Computed values

According to PBEsol on HSE06 geometries, a hydrogen interstitial defect neighboring a beryllium substitutional on aluminum (H_i–Be_Al) in 2H-aluminum nitride (charge -1, spin 1/2, about Cs symmetry, nucleus: Al with 4 N at 1.90 to 1.92 Å and 1 H at 1.94 Å, 1.94 Å from the atom with the most spin, mean of 2 alike) (remark: this charge is never the stable one) has a ²⁷Al C_Q of 1.28 MHz and a spin-up minus spin-down electron count in the atom's Voronoi cell of 0.010 electrons.
At the harmonic transition-state theory on optB88-vdW//rev-vdW-DF2 level, the reaction Ir(EtCp)(CO)2* → Ir(EtCp)(CO)* + CO* on Ir(111) precovered with 5.6 CO per nm² (surface cell area 1.61 nm²) (remark: the same calculation in rev-vdW-DF2 missed its lab check on clean surfaces' barriers; any barrier to entering the layer is left out; may be too fast, as any rise to the separated fragments isn't counted) shows a log₁₀ of the reaction probability per gas-surface collision at 300 °C, without blocking by the layer of 0.0.
According to r²SCAN-D4//ωB97X-D3(BJ), the gas-phase oxidative addition Ir(hfac)(CO)2 + H2O → IrH(hfac)(OH)(CO)2 (hfac: hexafluoroacetylacetonate) (remark: the same calculation in ωB97M-V missed its lab check on activation energies) has an activation enthalpy ΔH‡ at 298 K for the singlet pathway from isolated reactants of 134.7 kJ mol⁻¹.
At the rev-vdW-DF2 level, an ordered monolayer of the thiol C8H18S (R-SH → RS* + ½ H2, R = octyl) on bare tetragonal W2N(001), of the β-Mo2N type (5.46 molecules per nm², 1 per cell) (remark: not checked against measurements) shows a work function of the unfunctionalized surface of 4.23 eV.
According to RPBE//r²SCAN+rVV10, the ligand transfer F* + BCl3 → Cl* + BFCl2, which hands Cl to a top Al atom (originally bonded to 3 O and 3 F; already with 2 Cl in place of as many F) on surface-fluorinated α-Al2O3(0001), 15.3 F nm⁻² (1.37 nm² surface cell) (remark: r2SCAN+rVV10 missed its lab check on barriers; a lower path may exist; a surface atom is also pulled from its site) has an intrinsic activation energy (relative to the adsorbed reactant) of 1.40 eV, an apparent activation barrier relative to the separated reactants of 1.60 eV and a reverse barrier height referenced to the adsorbed products of 1.57 eV.
According to r²SCAN-D4//ωB97X-D3(BJ), gaseous V(NtBu)H3 (name: (tert-butylimido)trihydridovanadium) (remark: not checked against measurements; the double hybrid and the other functionals disagree) has a vertical IE of 9.77 eV.
According to HSE06 ΔSCF on r²SCAN+rVV10 geometries, a C atom (bonded to 3 H and Al; one of 2 alike) of intact adsorbed AlMe3 on bare anatase TiO2(101) (coverage 0.86 per nm²) (remark: its lab check passed, but had no case like this) has a C 1s core-level binding energy (CLBE, from the surface's pre-adsorption vacuum level, aligned to one measured peak) of 288.06 eV.
According to r²SCAN+rVV10, the band of the Ga-O stretch of OH bonded to Ga (the higher in wavenumber of 2 such; one mode per cell) at the reacting site before the step O-H* + Si(OEt)4 → O-Si(OEt)3* + EtOH on a-InGaZnO4 (6.9 OH/nm²) (cell area 1.2 nm²) (remark: such values missed their lab check in r2SCAN+rVV10; one small patch, and a learned potential made the glass) has a wave number (harmonic) of 683 cm^-1 and a harmonic frequency ω of the deuterated analog (D for H) of 668 cm^-1.
According to HSE06, a palladium substitutional on titanium (PdTi) in PZT 50/50 (Pb2ZrTiO6) (No. 160) (remark: a charge may not be stable; a further charge may be stable) has a highest stable charge state of 0.00 e.
At the HSE06 on r²SCAN geometries level, an In atom (with a share of the trapped electrons; neighbours O at 2.23, 2.25, 2.32 and 2.40 Å; nearest metal Zn at 2.98 Å; 1.75 Å from the defect) at an O vacancy holding one H (charge -1; as H on metal; the missing O was bonded to 2 In and 2 Zn; nearest metals Zn at 1.5 Å, In at 1.7 Å, Zn at 2.1 Å, In at 2.5 Å and In at 3.5 Å) in In-Ga-Zn oxide (amorphous, 2:1:3 metal atomic ratio) (remark: such values missed their lab check, which had only other elements; a learned potential made the glass; it may ionize in a larger cell; metals trap two of the electrons, and in HSE06 such forms are almost never as stable as charge +1) shows a quadrupole coupling constant C_Q of ¹¹⁵In of -200 MHz and a quadrupole asymmetry parameter η of 0.23.
At the r2SCAN level, a silicon vacancy near the interface of HfO2/SiO2 on the (110) surface of Si (on the Si side, 6.5 Å from interface 1 (SiO2 on the top (110) face of Si), site with 4 Si nearest neighbors) (remark: one site in one model; a nearby site is lower; a lower state of another sort isn't counted; a broken-symmetry spin state; the same calculation in HSE06 missed its lab check) shows a U_eff = E(q+1) + E(q−1) − 2E(q) at q = +1 of 0.35 eV, a U_eff = E(q+1) + E(q−1) − 2E(q) at q = 0 of 0.53 eV and a U_eff = E(q+1) + E(q−1) − 2E(q) at q = -1 of 0.16 eV.
According to r²SCAN-D4/SMD//B3LYP-D4, Si-N bond breaking by H2O (aqueous, Si3N4 cluster model SiF3-NHSiH3) (pure water, 4 explicit water molecules added, via the associative pathway) (remark: this method missed its lab check; no saddle was found, so a constrained structure stands in for it) has a Gibbs free energy of the first transition state (Si-O bond formation) relative to the separated reactants at 25 °C of 20.7 kJ mol⁻¹ and a fourth transition-state free energy with respect to infinitely separated reactants (silicon–nitrogen bond cleavage, 25 °C) of -10.4 kJ mol⁻¹.